* HZO (HfZrO₄) in Pc, tantalum on the hafnium site, polar orthorhombic phase, Hf and Zr in alternate (001) planes, charge 0, spin 1/2, about C1 symmetry, nucleus: Zr with 7 O at 2.04 to 2.26 Å, 3.46 Å from the atom with the most spin: HSE06 (remark: hardly checked against measurements for such a metal; the isotropic part is numerically unsure by about 3 MHz; the isotropic part lacks core polarization) principal ⁹¹Zr hyperfine value (smallest in size) -6.93 MHz, principal ⁹¹Zr hyperfine value (middle in size) -7.27 MHz, principal ⁹¹Zr hyperfine value (largest in size) -8.22 MHz
* monoclinic zirconium dioxide, chlorine-oxygen pair (Cl_{O}–Oᵢ), charge -2, spin 1/2, on the O site with 3 Zr at a mean 2.09 Å, about C1 symmetry, nucleus: Zr with 6 O at 2.11 to 2.28 Å and 1 Cl at 2.48 Å, with the most spin: HSE06 (remark: hardly checked against measurements for such a metal; much of the isotropic part may be the PAW potential's error; the isotropic part is numerically unsure by about 3 MHz; the orbital term is left out, and may be large; the isotropic part lacks core polarization) principal ⁹¹Zr hyperfine value (smallest in size) 53.1 MHz, principal ⁹¹Zr hyperfine value (middle in size) 67.7 MHz, principal ⁹¹Zr hyperfine value (largest in size) 94.6 MHz